CdMgSe2 (No. 26) by HSE12s => calculated direct band gap 2.614 eV
A15 Mo3Sn (No. 223), -3% biaxial strain in (001), no Poisson relaxation by HSE06 => DOS within ~0.2 eV of E_F 0.432 states/eV per atom, ΔE vs. the undeformed cell 58.42 meV per atom, average in-plane stress (tensile positive) -20.59 GPa
LiBa4B3N6 (Im-3m) by r2SCAN0 => mean atomic volume 17.2 A^3/atom
D023 Pd3In, (100) biaxial strain, ε = +1% by OFR2 => mean atomic volume 15.8 A^3/atom
Sc2InGaO6 (No. 164), at 6 gigapascals by r2SCAN+D3(BJ) => mean atomic volume 11.7 A^3/atom
Cs4TlI3Cl2 (P1) by r2SCAN => density ρ 3.911 g/cm^3, nearest-neighbor distance averaged over all atoms 3.391 Å, lattice constant a 7.594 Å, unit cell dimension b 8.891 Å, lattice constant c 8.929 Å, average nearest-neighbor distance for chlorine atoms 3.132 Å
V5Ge (Cmmm) by r2SCAN => mean atomic volume 13.3 A^3/atom
Na4Au2PSb (No. 38) by r2SCAN (remark: without LO-TO splitting) => highest-frequency Γ mode without LO–TO splitting 319 cm-1
Sr2AlNbO6 (No. 225) by evGW0@r2SCAN => calculated electronic band gap 5.22 eV
CdSb2 (No. 98), +1.5% biaxial strain in (110), no Poisson relaxation by MACE-MPA-0 (machine-learned potential) => lowest zone-centre optic mode frequency (negative when imaginary) 28.63 cm-1
WC-type HfS, (11-20) biaxial strain, ε = -1.2% by MS2 => mean atomic volume 16.7 A^3/atom
MnZrF6 (Fm-3m), on the lattice of MnTiF6 by r2SCAN => magnetization M 0.62 μ_B/atom
Hf3ZrN4 (Pmm2) by r2SCAN => intrinsic resistivity at 300 K 19.5 micro-ohm cm
Ta2W2Mo (No. 107), +3% [100] uniaxial strain, lateral dimensions fixed by SevenNet-l3i5 (machine-learned potential) (remark: without LO-TO splitting) => highest-frequency Γ mode without LO–TO splitting 191 cm-1
VCr3B2 (Fmm2), +1.6% uniaxial strain along [001] by rVV10 => calculated electronic band gap 0.00 eV
Ag2CdGeSe2S2 (P1) by PBEsol+U => calculated direct band gap 0.425 eV
PdNiAuSn (No. 119) by HSE06 => DOS within ~0.2 eV of E_F 0.360 states/eV per atom, average v_F 9.791 10⁵ m/s
CsRbCd2P2 (No. 164) by PBEsol (remark: without LO-TO splitting) => highest-frequency Γ mode without LO–TO splitting 272 cm-1
TaFeIr2 (I-4m2), on the lattice of CrFeIr2 by r2SCAN => magnetization M 0.70 μ_B/atom
Ba2CdO3 (Immm) by HSE06 => mean atomic volume 18.2 A^3/atom
K2CsSbO4 (No. 82) by LDA (remark: without LO-TO splitting) => highest-frequency Γ mode without LO–TO splitting 686 cm-1
HfTiC (No. 31) by PBEsol => polycrystalline longitudinal sound velocity 5.953 km s⁻¹, aggregate shear-wave velocity V_S 3.369 km s⁻¹, θ_D from the mean sound velocity 458.0 K
YNb2Ni2 (I4/mmm) by r2SCAN+rVV10 => DOS within ~0.2 eV of E_F 1.355 states/eV per atom
SnSiO4 (No. 82), at 5 gigapascals by LMBJ => calculated direct band gap 5.839 eV